* BaCa3Au4 in P4/mmm: r²SCAN λ_dip (reflectance) 520 nm, dip reflectivity R_dip 25 %
* Nb2RhIr3 in Cmmm: r²SCAN calculated electronic band gap 0.00 eV